DFT results

| Formula | Symmetry | System | Theory | Remark | Result |
|---|---|---|---|---|---|
| elementary step MoO2(acac)2(ads) → MoO(acac)2(ads) + O(ads) on Al-precovered Mo(321) (5.4 Al per nm²) | - | 1.67 nm² cell, acac: acetylacetonate | harmonic transition-state theory on optB88-vdW//rev-vdW-DF2 | the same calculation in rev-vdW-DF2 missed its lab check on clean surfaces' barriers; may be too fast, as any rise to the separated fragments isn't counted | log10 of the forward rate constant in s⁻¹ (200 °C) 4.6; log10 of the forward rate constant in s⁻¹ (300 °C) 6.4; log10 of the forward rate constant in s⁻¹ (400 °C) 7.6; log10 of the reaction probability per collision from the gas (300 °C) 0.0 |
| (110) surface of α-PbO2-type (Pbcn) TiO2 | - | at a water chemical potential of -1.0 eV relative to the isolated molecule at 0 K, lowest termination found | r2SCAN+rVV10 | not checked against measurements | water coverage 5.7 H2O per nm² |
| gallium zinc oxide (amorphous, 1 Ga per 5 Zn) | - | Zn atom (bonded to 4 O; 2.96 Å from the defect) at an O vacancy (charge +2; the missing O was bonded to 2 Ga and 1 Zn; nearest metals Zn at 2.3 Å, Ga at 2.9 Å, Ga at 2.9 Å, Zn at 3.0 Å and Zn at 3.2 Å) | r²SCAN | such values missed their lab check; a learned potential made the glass; includes a lasting rearrangement of the glass | quadrupole coupling C_Q of ⁶⁷Zn 49.1 MHz; field-gradient asymmetry η 0.14 |
| adsorbed HCl on the Ni-terminated δ-phase Ni2Si(100) slab (lattice parameters b < a < c) with a preadsorbed Si coverage of 15.3 nm⁻² | - | slab cell with a surface area of 1.05 nm² | rev-vdW-DF2 | - | Cl-H bond length within the adsorbate 1.34 Å |
| corundum-type Ga2O3 | - | point defect C_O, q = -1, spin S = 1/2 | r²SCAN | - | displacement of C from the lattice site 0.02 Å |
| GeCl(NH2)3 + NH3 → Ge(NH2)4 + HCl (gas-phase protonolysis) | - | - | ωB97M-V//ωB97X-D3(BJ) | - | Eckart tunneling factor at the highest transition state (100 °C) 1; Eckart tunneling factor at the highest transition state (200 °C) 1; Eckart tunneling factor at the highest transition state (300 °C) 1; Eckart tunneling factor at the highest transition state (400 °C) 1 |
| CHOH adsorbed on Ir(111) with a precoverage of 7.8 CO nm⁻² | - | slab cell with a surface area of 1.03 nm² | rev-vdW-DF2 | the layer rearranges into a higher form than its reference, and a lower one may exist | shortest bond from adsorbate C to surface Ir 1.92 Å; C-H bond length within the adsorbate 1.10 Å; C-O bond length within the adsorbate 1.31 Å; O-H bond length within the adsorbate 0.99 Å |
| amorphous Si3N4 with NH2 and NH surface densities of 4.3 and 4.3 nm⁻² | - | etch step (*N)3Si(NH2) + HF(g) → (*N)3SiF + NH3(g) (HF replacing NH2, with a neighbouring group of the surface as the proton's relay), initial coordination shell of the reacting Si: 4 N at 1.72, 1.75, 1.77 and 1.77 Å, scissile bond 1.72 Å, supercell area 1.16 nm² | rev-vdW-DF2//r2SCAN+rVV10 | not checked against measurements; one patch of a glass that a learned potential made; one site of one small amorphous model; the surface is metastable, as it has a lower form | adsorption energy before reaction (negative if bound) -0.97 eV |
| Pd2Al3 | P-3m1, No. 164 | D513, tensile strain along [10-10], remaining stresses relaxed | r²SCAN | - | true tensile stress (at 15% tensile strain) 15.0 GPa; true tensile stress (at 17.5% tensile strain) 15.4 GPa; true tensile stress (at 20% tensile strain) 15.6 GPa; true tensile stress (at 22.5% tensile strain) 15.5 GPa; true tensile stress (at 25% tensile strain) 15.2 GPa |
| hydroxylated (-111) surface of monoclinic ZrO2 with 4.5 bridging OH groups per nm² | - | those unreacted O-H bonds that were held in place (5 per cell) around the step O-H* + SiMe3(NMe2) → O-SiMe3* + HNMe2, 1.3 nm² per periodic cell | finite-field PBEsol | not checked against measurements; the product may have lower forms; each bond is taken as a local mode | summed infrared intensity of their stretches (after the step, field normal to the surface) 23 km/mol |
| 4H-SiC | P63mc | Sc on Si's site next to Ti on Si's site, 4H polytype, charge -1, on the Si site with 4 C at 1.88 to 1.89 Å, atom: Sc with 4 C at 2.10 to 2.14 Å, part of the defect | r²SCAN | - | Bader charge of Sc (ground state) 1.70 e |
| gallium zinc oxide (amorphous, 2 Ga per 1 Zn) | - | O atom (neighbours Ga at 1.85 Å (which has 4 O), Ga at 1.87 Å (4 O), Ga at 1.92 Å (4 O); 3.99 Å from the defect) at an O vacancy (charge +2; the missing O was bonded to 2 Ga and 1 Zn; nearest metals Ga at 2.1 Å, Zn at 2.1 Å, Ga at 2.5 Å, Zn at 2.8 Å and Ga at 3.1 Å) | HSE06 on r2SCAN geometries | such values missed their lab check; a learned potential made the glass; includes a lasting rearrangement of the glass | quadrupole coupling C_Q of ¹⁷O 5.73 MHz; field-gradient asymmetry η 0.33 |